Simulation summary

Compound, Space group, System, Theory, Remark, Result
SiGe, P21/m, "neutral Si-on-Ge antisite (next to 1 Ge and 3 Si), under +2% of biaxial strain in the (001) plane ({110} on the underlying cubic axes), 64-atom cell, Ge-rich", GGA-PBE, doubtful: it includes the strain energy of another functional's geometry, E_f -0.06 eV
SnSi6C7, "R3m, no. 160", -, GFN1-xTB (tight binding), -, C13 82.94 GPa; C33 428.4 GPa; C44 99.18 GPa
(010)-oriented PdPtSi2 surface, "Pmc21, no. 26", 18.2 Å film, SevenNet-0 (machine-learned potential), -, surface formation energy 1.28 J m-2
Fe4HfY, "F-43m, no. 216", "neutral vacancy on the iron sublattice, 24-atom cell", GGA-PBEsol, -, mean radial shift ⟨Δr⟩ of the defect's first neighbours (negative if inward) 0.045 angstrom; maximum displacement of a host atom from its unrelaxed position 0.133 angstrom
boron nitride, -, two-dimensional (2D) nanosheet, HSE, -, VBM depth below vacuum 6.58 eV
(110)-oriented gallium(III) antimonide surface, -, 17.1 Å film, r²SCAN, -, surface formation energy 0.56 J m-2
ZnMgO2, "P3m1, no. 156", "neutral vacancy on the zinc sublattice, 36-atom cell, from the pure elements", GGA-PBEsol, -, E_f 5.77 eV
Nb2YLaO8, "P2, no. 3", -, MACE-MPA-0 (machine-learned potential), -, isotropic shear modulus μ (Hill approximation) 55.18 GPa; Hill-averaged Young's modulus 145.8 GPa; highest phonon frequency at q = 0 for the cell used in the calculation 750.4 1/cm; ν (Hill average) 0.321; polycrystalline longitudinal sound velocity 6.131 km s⁻¹; aggregate shear-wave velocity V_S 3.145 km s⁻¹
ScAl5N6, C2/m, "(010) surface, 4.4 Å film", GGA-PBEsol, -, work function 4.34 eV
VScSi2, "Pmn21, no. 31", "neutral vacancy on the silicon sublattice (next to 4 Sc, 2 Si and 3 V), 32-atom cell, from the pure elements", MACE-MPA-0 (machine-learned potential), -, E_f 1.96 eV
GeSiO4, P21, -, PBE+D3, doubtful: it includes the strain energy of another functional's geometry, formation energy -2.13 eV/atom
SnGeO4, Pmn21, "(100) surface, 6.2 Å film", rigid-ion Morse (force field), -, surface formation energy 2.00 J m-2
MoW3O12, "P4, no. 75", "tantalum incorporated on the tungsten sublattice (site 1 of 3), 1 in 6", r²SCAN, -, energy of substitution -0.22 eV
Ga2NbSbO8, Cm, "neutral O vacancy (site 8 of 8), 36-atom cell, from the pure elements", GGA-PBEsol, -, E_f 5.23 eV
Si4C3Ge, "Amm2, no. 38", "phosphorus incorporated on the germanium sublattice, 1 in 4", GGA-PBEsol, -, lattice parameter a 3.191 angstrom; length of lattice vector b 6.623 angstrom; unit-cell parameter c 9.358 angstrom; mean dopant-site bond length (CN = 4) 2.175 angstrom; ΔV_atom/V_atom -1.233 %
GaInS2, "P3m1, no. 156", "two-dimensional (2D) nanosheet, 1 layer", r2SCAN+D3(BJ), doubtful, VBM depth below vacuum 6.46 eV